## clean Si0.5Ge0.5(100)-p(2×2) with buckled dimers, surface Si atom (bonded to Si and 2 Ge, and to C of the adsorbate; 0.5 Å below the adsorbate-free surface's top heavy atom) beside intact adsorbed hexafluorobutadiene, adsorbed at an areal density of 0.82/nm²
HSE06 ΔSCF on r2SCAN+rVV10 geometries results
remark: its lab check passed, but had no case like this; one random arrangement of the alloy
EB(Si 2p3/2) (adsorbate-free surface E_vac = 0, calibrated to one experimental line): 104.39 eV
Si 2p3/2 binding energy shift relative to the substrate peak: 0.16 eV

## Si(110), with one H on each top Si atom, surface Si atom (bonded to 3 Si, and to O of the adsorbate; level with the adsorbate-free surface's top heavy atom) beside reacted HCOOH (turned into CH3O2 (with H from the slab, on Si)), coverage 0.80 per nm²
HSE06 ΔSCF on r2SCAN+rVV10 geometries results
remark: other products may be lower
EB(Si 2p3/2) (adsorbate-free surface E_vac = 0, calibrated to one experimental line): 104.78 eV
Si 2p3/2 binding energy shift relative to the substrate peak: 0.82 eV

## (0001) surface of α-quartz (SiO2) with 9.7 geminal silanol groups per nm², surface Si atom (bonded to 3 O, and to S of the adsorbate; 1.0 Å below the adsorbate-free surface's top heavy atom) beside reacted atomic S (turned into HOS (with OH from the slab, on Si)), adsorbed at an areal density of 0.70/nm²
HSE06 ΔSCF on r2SCAN+rVV10 geometries results
remark: its lab check passed, but had no case like this; other products may be lower
EB(Si 2p3/2) (adsorbate-free surface E_vac = 0, calibrated to one experimental line): 108.33 eV
Si 2p3/2 binding energy shift relative to the substrate peak: -0.41 eV

## clean β-Si3N4(0001) surface, Si atom (bonded to 2 H and 2 I) of intact adsorbed SiH2I2, adsorbed at an areal density of 0.67/nm²
r2SCAN ΔSCF on r2SCAN+rVV10 geometries results
remark: its lab check passed, but had no case like this; the surface is metastable, as it has a lower form; at best metastable, as a reacted form is lower
EB(Si 2p3/2) (adsorbate-free surface E_vac = 0, calibrated to one experimental line): 107.84 eV
Si 2p3/2 binding energy shift relative to the substrate peak: 1.03 eV
initial-state component of the Si 2p3/2 binding energy shift with respect to the substrate line: 1.56 eV
ΔBE_final(Si 2p3/2) vs. substrate peak: -0.53 eV

## clean monoclinic HfO2(-111) slab, Si atom (in C3H9OSi; bonded to O and 3 C) of reacted SiMe3(OH) (split into C3H9OSi (on Hf) and H (on O)), adsorbed at an areal density of 0.76/nm²
PBEsol ΔSCF on r2SCAN+rVV10 geometries results
remark: its lab check passed, but had no case like this; other products may be lower
EB(Si 2p3/2) (adsorbate-free surface E_vac = 0, calibrated to one experimental line): 105.40 eV